Simulation summary

LDA gives a neutral vacancy on the Ga sublattice (V_Ga) in In₃GaSe₄ [R3m] (32-atom cell, chemical potentials of the pure elements) (remark: doubtful: it includes the strain energy of another functional's geometry) a formation energy of 2.4 eV.

r²SCAN gives the BeTlCl₃(110) surface [C2/m] (20.4 Å thick film) a surface energy γ of 0.1 J m-2.

HSE06 predicts that Ag₇Cu₃ [P4/mmm] has an average DOS within approximately ±0.2 eV of the Fermi level of 0.247 states/eV per atom.

mBEEF predicts that IrIn₂BiO₈ [Cmmm] (remark: not the ground state; doubtful: it includes the strain energy of another functional's geometry) has a formation energy of -1.2 eV per atom.

r²SCAN gives a neutral vacancy on the Ge sublattice (V_Ge) (site 1 of 2) in Pt₂GeSi [Pmc2₁] (32-atom supercell) an average nearest-neighbor outward relaxation at the defect site of -0.030 Å and a maximum change in position of a host atom of 0.105 Å.

r²SCAN gives Sb₄Te₃SeBr₄ [P3m1] (remark: doubtful: it includes the strain energy of another functional's geometry) a mixing enthalpy with respect to P3m1 SbTeBr and P3m1 SbSeBr of 2.421 meV atom⁻¹.

r2SCANh gives Na₃NpO₄ [Fmmm] a calculated energy separation between the highest filled and lowest empty states of 0.116 eV and a largest local magnetic moment (spin contribution) of 1.774 Bohr magnetons.

HSE06 predicts that a (100) film of RuZn3 (about 7 Å thick, with Li for the outermost Zn) (remark: doubtful) has an electron work function of 3.2 eV.

TM predicts that Bi substituting for Te (site 1 of 3) in Ag2SnTe3 [Fdd2] (1 in 12) (remark: doubtful: it includes the strain energy of another functional's geometry) has a substitution energy of 0.7 eV.

r²SCAN gives the (11-20) surface of Mg4Ag3Sn [R-3m] (7.1 Å film) an average DOS within approximately ±0.2 eV of the Fermi level of 0.276 states/eV per atom.

HSE06 gives Zn-site Cd (Cd_Zn) in Hf₃PtCu₂Zn₃ [P6̄2m] (x_Cd = 16.7%) an average DOS within approximately ±0.4 eV of the Fermi level of 0.529 states/eV per atom.

r²SCAN predicts that GaAl7P7As [Cm] has a unit-cell parameter a of 25.50 Å, a unit-cell parameter b of 3.890 Å and a unit cell dimension c of 6.735 Å.

PBEsol predicts that Ba-site Sr (Sr_Ba) in Ba₄Sb₃ [I4̄3d] (sublattice concentration 1/16) has a substitution energy of 0.1 eV.

PET-OMat-S (machine-learned potential) predicts that neutral antisite Sb on the Co sublattice (Sb_Co) in filled skutterudite Co₄SnSb₁₂ (34-atom cell, chemical potentials of the pure elements) has a formation energy of 2.8 eV.

AM05 gives the Zr₂TiNi(110) surface [P4mm] (8.7 Å thick film) an average DOS within approximately ±0.2 eV of the Fermi level of 1.123 states/eV per atom.

MS-PBEl predicts that Te-site I (I_Te) (next to 1 Ca and 5 La) in CaLa₄Te₅ [I4/m] (sublattice concentration 1/15) has an average DOS within approximately ±0.4 eV of the Fermi level of 0.610 states/eV per atom.

PET-OMat-S (machine-learned potential) predicts that BaSrGa₆AlIn [Imm2] has a B0 of 45 GPa.

PBEsol gives NaLiMnIBr3 [P1] a hole effective mass mh* harmonically averaged over directions of 3.346 m₀, a Hill-averaged shear modulus GH of 2.28 GPa, a polycrystalline Young's modulus (Hill) of 6.09 GPa, a highest Γ-point phonon frequency of the simulation cell of 320.3 cm-1, a largest local magnetic moment (spin contribution) of 4.316 Bohr magnetons and a polycrystalline Poisson's ratio ν (Hill average) of 0.335.

r²SCAN gives neutral antisite Al on the vanadium sublattice (Al_V) in VRh₆Al [P4/mmm] (32-atom supercell) an average DOS within approximately ±0.4 eV of the Fermi level of 0.800 states/eV per atom.

LDA predicts that S-site Cl (Cl_S) in W₂SSeTe₂ [P3m1] (sublattice concentration 1/4) (remark: doubtful: it includes the strain energy of another functional's geometry) has a substitution energy of 1.3 eV.

PBEsol predicts that a neutral vacancy on the O sublattice (V_O) (next to 1 Mg and 5 Zn) in MgZn₃O₄ [Cmmm] (32-atom cell, chemical potentials of the pure elements) has a formation energy of 4.4 eV.

r²SCAN gives MgCd₄Zn₃O₈ [P3m1] a unit-cell parameter a of 3.394 Å and a unit cell dimension c of 22.38 Å.

r2SCAN+D3(BJ) predicts that a nanosheet of TaWS₃Se [Pm] (1 monolayer) has an average nearest-neighbour interatomic distance of 2.440 Å, a thickness between the outermost atoms of 3.251 Å, a unit-cell parameter a of 3.291 Å and a unit-cell parameter b of 5.708 Å.

LDA gives the (100) surface of Pb3SSeTe [C2/m] (6.5 Å film) an electron work function of 4.4 eV.

r²SCAN predicts that Sr-site Ba (Ba_Sr) in KSr₂Nb₃O₉ [P3̄m1] (sublattice concentration 1/4) has a unit-cell parameter a of 5.707 Å, a unit cell dimension c of 6.983 Å, an average bond length at the dopant site (12 nearest neighbors) of 2.861 Å and a per-atom volume change ΔV/V0 of 0.822 %.

HSE06 predicts that neutral antisite Bi on the Sb sublattice (Bi_Sb) in Ge₂BiSbSe₅ [Cm] (36-atom supercell) has a calculated largest eigenvalue gap in the neighborhood of the Fermi level of 0.454 eV and a calculated energy separation between the highest filled and lowest empty states of 0.454 eV.

BLYP gives the (001) surface of Ti4In2C [I41/amd] (19.1 Å film) an average DOS within approximately ±0.2 eV of the Fermi level of 1.022 states/eV per atom.

r²SCAN predicts that a neutral Al vacancy (15-fold site) in Fe5Al3B2 [P4/mbm] (40-atom cell, from the pure elements) has a formation energy of 2.2 eV.

MS0 predicts that C-site Si (Si_C) in W₂Cr₂CN₃ [P6̄m2] (sublattice concentration 1/4) has a substitution energy of 1.0 eV.

HSE06 predicts that the Nb₈Au(101) surface [I4/mmm] (9.5 Å thick film) has a calculated bandgap of 0.0 eV.

PBEsol gives a neutral vacancy on the Ag sublattice (V_Ag) in Au₃Ag [Pmm2] (32-atom supercell) an average DOS within approximately ±0.4 eV of the Fermi level of 0.278 states/eV per atom.

PET-OMat-S (machine-learned potential) gives MnCo₈ [I4/mmm] a B0 of 155 GPa.